Calculated properties

beta-gallium(III) oxide(100) surface, 17.9 Å thick
functional: CHGNet 0.3.0 (machine-learned potential)
surface energy: 0.3 J/m²

TiW4(0001) surface in R-3m, 13.8 Å thick
functional: PBEsol
remark: doubtful: it includes the strain energy of another functional's geometry
surface energy: 3.5 J/m²

Ag2O2Pd(010) surface in Immm, 4.6 Å thick
functional: PBE
surface energy: 0.7 J/m²

MgO3Zn2(11-20) surface in P3m1, 4.9 Å thick
functional: r²SCAN+D3(BJ)-ATM
surface energy: 1.4 J/m²

AgRu3(110) surface in P4/mmm, 3.8 Å thick
functional: MACE-MPA-0 (machine-learned potential)
surface energy: 2.1 J/m²

HfPtSi2 in Pmn21, (010) surface, 11.5 Å film
functional: PBE
surface energy: 1.7 J/m²

Ag2As2Sr(100) surface in P4/nmm, 4.4 Å thick
functional: PET-OMat-S (machine-learned potential)
surface energy: 0.5 J/m²

BLaNNi(100) surface in P4/nmm, 3.8 Å thick
functional: MACE-MPA-0 (machine-learned potential)
surface energy: 1.2 J/m²

In2CO in P3m1, (11-20) surface, 3.7 Å film
functional: PBE
surface energy: 0.7 J/m²

In2NAs in R3m, (11-20) surface, 7.7 Å film
functional: r2SCAN
remark: doubtful: it includes the strain energy of another functional's geometry
surface energy: 0.4 J/m²

ordered Mg0.5Zn0.5O(11-20) surface in P3m1, 9.9 Å thick
functional: PET-MAD-S 1.6+D3(BJ) (machine-learned potential)
surface energy: 1.6 J/m²

silver metagermanate (Ag2GeO3) in Pmmn, (100)-oriented surface, 9.1 Å thick
functional: PBE
remark: doubtful: it includes the strain energy of another functional's geometry
surface energy: 0.5 J/m²

ordered Ba0.5Sr0.5Zr0.5Ti0.5O3(100) surface in I-4, 8.6 Å thick
functional: PBEsol
surface energy: 1.1 J/m²

N2TaZr(11-20) surface in P-6m2, 7.7 Å thick
functional: PET-OMAD-S (machine-learned potential)
surface energy: 2.6 J/m²

Pb3STe2 in I4/mmm, (100) surface, 6.7 Å film
functional: PBEsol
surface energy: 0.4 J/m²

CoCu3Ni2(110) surface in Pmmm, 8.2 Å thick
functional: PBEsol
remark: doubtful: it includes the strain energy of another functional's geometry
surface energy: 2.3 J/m²